DFT results

| crystal | symmetry | system | theory | remark | result |
|---|---|---|---|---|---|
| orthorhombic Rh2Si (1 1 1) | Pnma | outer planes as cut: Rh/Si/Si/Rh at depths of 0.0/0.1/0.3/0.9 Å, axes: 5.5 × 3.9 × 7.4 Å | RPBE//rev-vdW-DF2 | not checked against measurements | work function 4.73 eV |
| hexagonal ZrB2 | P6/mmm | AlB2-type, (0001)[2-1-10] shear, other stress components relaxed | r2SCAN | - | distance between the Zr-B neighbours that the load stretches most (at 0% shear strain) 2.549 Å; distance between the Zr-B neighbours that the load stretches most (at 1.4% shear strain) 2.565 Å; distance between the Zr-B neighbours that the load stretches most (at 3.5% shear strain) 2.590 Å; distance between the Zr-B neighbours that the load stretches most (at 7% shear strain) 2.636 Å; distance between the Zr-B neighbours that the load stretches most (at 10.5% shear strain) 2.686 Å; distance between the Zr-B neighbours that the load stretches most (at 14% shear strain) 2.740 Å |
| crystalline Si3Ge (P-4m2) with 7.5×10²⁰ cm⁻³ of As impurities at 6.25% Ge-site occupancy | - | ordered alloy, neutral dopants in a periodic supercell, undoped r2SCAN lattice parameters, without SOC | r2SCAN | the same calculation in HSE06 missed its lab check | optical effective mass along c (undoped host with as many electrons in rigid bands) 0.426 m_e; optical effective mass perpendicular to c (undoped host with as many electrons in rigid bands) 0.453 m_e |
| wet-chemical oxidation of the silicon–germanium bond in SiH2F–GeH3 (SiGe cluster model) by aqueous peracetic acid | - | stepwise oxidation mechanism, 3 additional explicit waters, etchant concentration 1 mol/L | PBE0-D3(BJ)/SMD//B3LYP-D4 | this method missed its lab check; in ωB97M-V/SMD it lies below a neighboring minimum, so is no barrier from that side | Gibbs energy of the first transition state relative to the separated reactants (Si-O forms and H transfer, 25 °C) 31.1 kJ/mol |